Calculated properties

initially bare monoclinic HfO2(-111), after adding 10.7 HF per nm², one impact of a neutral 25 eV Ar atom, impacting along the normal, with in-plane distances of 1.26 Å from H (0.3 Å below the surface top) and 1.79 Å from F (0.2 Å below the surface top), at 0 K / r²SCAN molecular dynamics (remark: not checked against measurements; a longer run might end differently; one trajectory, not a mean) / number of the slab's bonds left broken (between the atoms that remain, after relaxing) 0.00
gas-phase ligand exchange between RhF₆ and Al(C₂H₅)₃ to form Rh(C₂H₅)F₅ and Al(C₂H₅)₂F / CCSD(T)//ωB97X-D3(BJ) (remark: not checked against measurements; a species has a lower, rearranged form; a species is a high-lying quartet, not what would really form) / reaction enthalpy at 298 K -342.5 kJ/mol